AuAl2 (gold dialuminide) [No. 225], Fe impurity, rich limits set by the pure elements or spontaneous vacancies, ignoring other compounds
functional: optB86b-vdW on r2SCAN geometries
remark: the same calculation in r2SCAN missed its lab check; this route is in doubt
equilibrium activation energy of diffusion by Al vacancies, from its most stable site (Au-rich): 1.86 eV
equilibrium activation energy of diffusion by Al vacancies, from its most stable site (Al-rich): 4.42 eV